DFT results

At the r2SCAN+rVV10 level, a surface Si atom (bonded to 3 O, and to F of the adsorbate; 2.3 Å below the adsorbate-free surface's top heavy atom) beside reacted ClF3 (split into ClF (with no bond to the surface), CH3F (with CH3 from the slab, with no bond to the surface) and F (on Si)) on α-cristobalite SiO2(101) with 4.9 Si-CH3 per nm² (coverage 0.61 per nm²) (remark: other products may be lower) shows a bond length Si-O of 1.60 Å and a bond length Si-F (to the adsorbate) of 1.61 Å.